BaSrTi2N4 (P4mm) | r2SCAN | formation energy: -1.6 eV per atom
lanthanum orthoantimonate (Cmc2_1) | HSE06 | formation energy: -2.4 eV per atom
SrPd3Zn2 (P6/mmm) | r2SCAN | formation energy: -0.7 eV per atom
TlIrO3 (P6_3/mmc) | r2SCAN+rVV10 | formation energy: -0.7 eV per atom
Ni3InPbS2 (R-3m) | PBEsol | formation energy: -0.4 eV per atom
CrFeAs4 (P2/m) | r2SCAN | formation energy: -0.2 eV per atom
Rb2LiRhH6 (P-3m1) | r2SCAN+rVV10 | formation energy: -0.5 eV per atom
Na3BaNiGe (P4/nmm) | r2SCAN | formation energy: -0.3 eV per atom
ScAlN2 (P3m1) | r2SCAN+rVV10 | formation energy: -1.7 eV per atom
Ni3SnBiS2 (R-3m) | r2SCAN | formation energy: -0.3 eV per atom
double perovskite NaLaMgWO6 (P2_1) | r2SCAN | formation energy: -2.9 eV per atom
Li2SeCl6 (C2) | r2SCAN+rVV10 | formation energy: -1.2 eV per atom
Ta2ReTc (P4/mmm) | r2SCAN | formation energy: -0.5 eV per atom
NaHfZr2N4 (Cmmm) | r2SCAN | formation energy: -1.7 eV per atom
LiTl2YCl6 (Fm-3m) | r2SCAN+rVV10 | formation energy: -2.0 eV per atom
KGaSbH (P3m1) | r2SCAN | formation energy: -0.4 eV per atom
Rb3Ga5Al4 (I-4m2) | r2SCAN | formation energy: -0.2 eV per atom
BeSc2S4 (Fd-3m) | r2SCAN | formation energy: -1.8 eV per atom
Rb2SiH6 (Fm-3m) | r2SCAN+rVV10 | formation energy: -0.3 eV per atom
AgScS2 (R3m) | r2SCAN | formation energy: -1.4 eV per atom
NaBP2O7 (P-1) | r2SCAN+rVV10 | formation energy: -2.5 eV per atom
Li2BiInS4 (C2/c) | r2SCAN | formation energy: -0.9 eV per atom
KAsF6 (P312) | r2SCAN+rVV10 | formation energy: -2.6 eV per atom
CaNiIn2 (Cmcm) | r2SCAN | formation energy: -0.4 eV per atom